Computed values

the study of adsorption in HSE06+D4 (starting from r2SCAN+rVV10's structures) gives a (001) slab of HfInCuS4 (Imma) (slab: large) an adsorption energy of CO by HSE06+D4 of -1.35 eV.
r2SCAN gives Zn2Ni20MoB6 (F-43m) a volume of 9.7 Å³ per atom.
PBEsol gives a (321) slab of Ni2KP4 (I4/mmm) (nonmagnetic calculation) a work function of 3.97 eV.
r2SCAN+U gives Ti2FeO5 (Cmcm) a density of 4.14 g/cm³ and an energy above competing phases of 2 meV/atom.
r2SCAN gives a (310) slab of Ni2Mg3 (P42/mnm) (nonmagnetic calculation) a work function of 3.83 eV.
r2SCAN predicts that CoYC2 (P41) has a density of 5.96 g/cm³, an energy above competing phases of -65 meV/atom and a cohesive energy of 6.41 eV/atom.
r2SCAN gives ReB6O12 (P-1) a bulk modulus of 50 GPa.
r2SCAN+rVV10 predicts that RuSi (Pnma) has a shear modulus of 117 GPa and a Young's modulus of 303 GPa.
r2SCAN gives Ag2SiSe3 (Imm2) a volume of 24.7 Å³ per atom.
r2SCAN predicts that PtGaSi (P4/nmm) has a bulk modulus of 142 GPa.
r2SCAN+U gives NiSrO3 (Pnma) a density of 5.36 g/cm³ and an energy above competing phases of -49 meV/atom.
r2SCAN predicts that AlGaHf2 (I41md) has a mean energy of a set of vacancies of 2.57 eV.